orthorhombic RhSi in Pnma, no. 62, Zn_{Rh} defect
functional: RPBE on r²SCAN geometries
remark: not checked against measurements
heat of solution of zinc (references: bulk Zn and bulk Rh): 1.98 eV

interstitial Co in amorphous Zr2Al2O7, -1 charge state, Fermi level at the middle of the gap, averaged over supercells using the most stable site in each
functional: HSE06 on r²SCAN geometries
remark: not checked against measurements; a learned potential made the glass
solution energy relative to a free Co atom: 0.70 eV

tetragonal Ti2N in P4_2/mnm, no. 136, Br bound to the Ti vacancy, Br coordination: 4 N + 5 Ti, vacancy E_f included, Br ref.: HBr with H2 evolved, Ti ref.: pure element
functional: r²SCAN+rVV10 on rescaled r²SCAN geometries
remark: not checked against measurements
energy of solution ΔE_sol (ZPE not included): 4.60 eV
E_sol incl. r2SCAN ZPE: 4.61 eV

hexagonal MoC in P-6m2, no. 187, Ir_{C} defect, rich limits from the elemental reference phases or the onset of spontaneous vacancy formation, neglecting secondary compound phases
functional: DFT (r2SCAN)
remark: not checked against measurements; may not be converged with the cell's size
defect formation energy of dissolved Ir, Mo-rich chemical potentials, bulk Ir reference: 6.37 eV
defect formation energy of dissolved Ir, C-rich chemical potentials, bulk Ir reference: 6.80 eV

orthorhombic ZrSi2 in Cmcm, no. 63, Ca_{Si} defect, most favorable crystallographically distinct site, rich conditions limited only by the pure elements or spontaneous vacancies, no other intermetallics or compounds included
functional: DFT (r2SCAN)
remark: not checked against measurements
defect formation energy of dissolved Ca, Zr-rich chemical potentials, bulk Ca reference: 1.28 eV
defect formation energy of dissolved Ca, Si-rich chemical potentials, bulk Ca reference: 2.07 eV

hexagonal Zr in P6_3/mmc, no. 194, Pt_{Zr} defect
functional: optB86b-vdW on r²SCAN geometries
remark: not checked against measurements
heat of solution of Pt from bulk platinum: -1.30 eV

hexagonal HfB2 in P6/mmm, no. 191, O bound to the B vacancy, O coordination: 1 B, vacancy E_f included, O ref.: H2O with H2 evolved, B ref.: pure element
functional: RPBE on rescaled r²SCAN geometries
remark: not checked against measurements
energy of solution ΔE_sol (ZPE not included): 4.51 eV
E_sol incl. r2SCAN ZPE: 4.31 eV

cubic CoSi2 in Fm-3m, no. 225, vanadium on the Si site, rich limits from the elemental reference phases or the onset of spontaneous vacancy formation, neglecting secondary compound phases
functional: RPBE on r²SCAN geometries
remark: not checked against measurements
defect formation energy of dissolved V, Co-rich chemical potentials, bulk V reference: -0.58 eV
defect formation energy of dissolved V, Si-rich chemical potentials, bulk V reference: 0.04 eV

Ru2Al3 in I4/mmm, W on Al's site, the lowest of the inequivalent sites, rich limits set by the pure elements or spontaneous vacancies, ignoring other compounds
functional: PBEsol on r²SCAN geometries
remark: not checked against measurements
defect formation energy of dissolved W, Ru-rich chemical potentials, bulk W reference: -0.22 eV
defect formation energy of dissolved W, Al-rich chemical potentials, bulk W reference: 0.90 eV

orthorhombic MoN in Pnma, no. 62, vanadium on the Mo site
functional: optB86b-vdW on r²SCAN geometries
remark: not checked against measurements; the perfect host can distort, which makes this less sure
heat of solution of vanadium (references: bulk V and bulk Mo): -1.26 eV

cubic Al in Fm-3m, no. 225, Ar–vacancy complex, Ar coordinated by 12 Al, vacancy formation energy included, referenced to Ar gas
functional: RPBE on rescaled r²SCAN geometries
remark: not checked against measurements
energy of solution ΔE_sol (ZPE not included): 5.17 eV
E_sol incl. r2SCAN ZPE: 5.20 eV

Ta2C in P-3m1, interstitial Be
functional: RPBE on r²SCAN geometries
remark: not checked against measurements
heat of solution of Be from bulk beryllium: 1.71 eV

hexagonal TiB2 in P6/mmm, no. 191, Ga_{i} defect
functional: DFT (r2SCAN)
remark: not checked against measurements; may not be converged with the cell's size; it pushes an atom of B off its site
heat of solution of Ga from bulk gallium: 9.32 eV

cubic RuSi in Pm-3m, no. 221, Co_{i} defect
functional: RPBE on r²SCAN geometries
remark: not checked against measurements; a structure wasn't relaxed in its final electronic state
heat of solution of Co from bulk cobalt: 5.21 eV

tetragonal Ta4N5 in I4/m, no. 87, H_{i} defect, preferred site, H chemical potential from H2(g)
functional: PBEsol on rescaled r²SCAN geometries
remark: not checked against measurements
energy of solution ΔE_sol (ZPE not included): 1.08 eV
E_sol incl. r2SCAN ZPE: 1.26 eV

cubic ZrC in Fm-3m, no. 225, Fe_{C} defect
functional: DFT (r2SCAN)
remark: not checked against measurements
defect formation energy of dissolved Fe, carbon chemical potential from diamond, Fe from its bulk: 5.35 eV

interstitial Sb in amorphous AlN, +3 charge state, Fermi level at the middle of the gap, averaged over supercells using the most stable site in each
functional: r²SCAN+rVV10 on r²SCAN geometries
remark: not checked against measurements; a learned potential made the glass
heat of solution relative to bulk Sb: 4.67 eV
solution energy relative to a free Sb atom: 1.88 eV

WSi2 in I4/mmm, Os on Si's site, rich limits set by the pure elements or spontaneous vacancies, ignoring other compounds
functional: PBEsol on r²SCAN geometries
remark: not checked against measurements; may not be converged with the cell's size
defect formation energy of dissolved Os, W-rich chemical potentials, bulk Os reference: 3.20 eV
defect formation energy of dissolved Os, Si-rich chemical potentials, bulk Os reference: 3.87 eV

vitreous GeSe2, one Cl2 molecule, guest in the most stable position of one cell, its centre 3.47 Å from the nearest atom of the empty glass, nearest guest–host pair Cl–Se at 2.85 Å
functional: PBE0-D3(BJ) on r²SCAN+rVV10 geometries
remark: not checked against measurements; a learned potential made the glass; for the intact gas, which may also react with the glass
incorporation energy relative to the isolated gas species (negative if bound): -0.57 eV

trigonal W2C in P-31m, no. 162, In_{i} defect
functional: optB86b-vdW on r²SCAN geometries
remark: not checked against measurements
heat of solution of In from bulk indium: 7.56 eV

interstitial Mo in amorphous ZrO2, +2 charge state, Fermi level at the middle of the gap, averaged over supercells using the most stable site in each
functional: HSE06 on r²SCAN geometries
remark: not checked against measurements; a learned potential made the glass; charge or spin leaves the guest in some cells
solution energy relative to a free Mo atom: -5.07 eV

hexagonal Ti2AlN in P6_3/mmc, no. 194, K_{Al} defect
functional: optB86b-vdW on r²SCAN geometries
remark: not checked against measurements
heat of solution of potassium (references: bulk K and bulk Al): 5.14 eV

cubic RhAl in Pm-3m, no. 221, Bi_{Rh} defect
functional: optB86b-vdW on r²SCAN geometries
remark: not checked against measurements; may not be converged with the cell's size
heat of solution of bismuth (references: bulk Bi and bulk Rh): 6.27 eV

hexagonal VN in P-6m2, no. 187, Rh_{N} defect, rich limits from the elemental reference phases or the onset of spontaneous vacancy formation, neglecting secondary compound phases
functional: DFT (r2SCAN)
remark: not checked against measurements; may not be converged with the cell's size
defect formation energy of dissolved Rh, V-rich chemical potentials, bulk Rh reference: 6.65 eV
defect formation energy of dissolved Rh, N-rich chemical potentials, bulk Rh reference: 9.35 eV

vitreous GeO2, one HF molecule, guest in the most stable position of one cell, its centre 2.4 Å from the nearest atom of the empty glass, nearest guest–host pair H–O at 1.45 Å
functional: r²SCAN+rVV10
remark: not checked against measurements; a learned potential made the glass
incorporation energy relative to the isolated gas species (negative if bound): -0.71 eV
solution-energy zero-point correction ΔE_ZPE: 0.07 eV

WC in P-6m2, V on W's site, rich limits set by the pure elements or spontaneous vacancies, ignoring other compounds
functional: PBEsol on r²SCAN geometries
remark: not checked against measurements
defect formation energy of dissolved V, W-rich chemical potentials, bulk V reference: 0.13 eV
defect formation energy of dissolved V, C-rich chemical potentials, bulk V reference: -0.36 eV

hexagonal NbB2 in P6/mmm, no. 191, Na_{i} defect
functional: RPBE on r²SCAN geometries
remark: not checked against measurements; it pushes an atom of B off its site
heat of solution of Na from bulk sodium: 11.43 eV

interstitial Ge in amorphous ZrO2, +2 charge state, Fermi level at the middle of the gap, averaged over supercells using the most stable site in each
functional: DFT (r2SCAN)
remark: not checked against measurements; a learned potential made the glass
heat of solution relative to bulk Ge: 0.22 eV
solution energy relative to a free Ge atom: -3.66 eV

amorphous Si30B8O72 (borosilicate glass, 4 B : 15 Si), one He atom, guest in the most stable position of one cell, its centre 3.21 Å from the nearest atom of the empty glass, nearest guest–host pair He–O at 3.21 Å
functional: rev-vdW-DF2 on r²SCAN+rVV10 geometries
remark: not checked against measurements; the glass is a bond-switching model
incorporation energy relative to the isolated gas species (negative if bound): -0.06 eV

orthorhombic IrSi in Pnma, no. 62, Ga_{Si} defect
functional: DFT (r2SCAN)
remark: not checked against measurements
heat of solution of gallium (references: bulk Ga and bulk Si): 0.80 eV

an extra Mo atom in amorphous WO3, charge +6, Fermi level at mid-gap, mean over cells' lowest sites
functional: r²SCAN+rVV10 on r²SCAN geometries
remark: not checked against measurements; a learned potential made the glass; the glass settled further in some cells
heat of solution relative to bulk Mo: -7.24 eV
solution energy relative to a free Mo atom: -13.23 eV

amorphous SiO2 of ordinary density, built by bond switching, one NO molecule, at one cell's lowest site, centred 3.1 Å from the nearest atom of the undisturbed glass, closest contact O to O 2.92 Å
functional: r²SCAN on r²SCAN+rVV10 geometries
remark: not checked against measurements; the glass is a bond-switching model; the search can miss sites where the gas takes an electron or reacts
incorporation energy relative to the isolated gas species (negative if bound): -0.11 eV